Computed values

| formula | space group | system | method | remark | electron effective mass m* [m₀] | observed |
|---|---|---|---|---|---|---|
| HfGeSi2O8 | Pm | - | PBEsol | - | 0.57 | - |
| rock-salt LiCl | Fm-3m | -2% biaxial strain in the (001) plane | r2SCAN | - | 0.47 | - |
| monoclinic Bi2TiWO8 | C2, no. 5 | +2.4% uniaxial strain along [010] | PBE | - | 0.87 | - |
| GeBi2Te4 | - | 2D sheet | PBE | - | 0.09 | - |
| Bi5SbSeTe8 | - | 2D sheet, +1% biaxial strain in its plane | MS2 | - | 0.10 | - |
| tetragonal Ba2TiSnO6 | P4/mmm, no. 123 | - | PBEsol | doubtful | 0.66 | - |
| 18R-zinc sulfide | - | - | WC | - | 0.17 | ZnS (hexagonal (C6v)): electron mass = 0.28 m_e (single crystal) |
| monoclinic ordered Mg0.25Hg0.75S | Pm, no. 6 | - | vdW-DF-C09 | - | 0.06 | - |
| monoclinic ordered Sn0.5Ge1.5SiN4 | Pm, no. 6 | +4.5% shear strain between [001] and [010] | r2SCAN+rVV10 | - | 0.31 | - |
| W3MoO12 | Pmm2 | -2.4% uniaxial strain along [010] | PBE | doubtful | 0.24 | - |
| orthorhombic Sn2ScTaO6 | Amm2, no. 38 | - | PBE | - | 0.40 | - |
| rhombohedral PbSnI6 | R3, no. 146 | -1.6% uniaxial strain along [11-20] | rev-vdW-DF2 | doubtful | 0.83 | - |
| Bi2S3 | - | sheet, -1% biaxial strain in its plane | GLLB-SC | - | 0.19 | - |
| W2Se3S | Cm | +1.5% biaxial strain in the (100) plane | optB88-vdW | - | 0.51 | - |
| HgZnSSe | R3m | - | GLLB-SC | - | 0.08 | - |
| orthorhombic RbCaBr2I | Pmma, no. 51 | +2.4% uniaxial strain along [001], other dimensions held | LDA | - | 0.33 | - |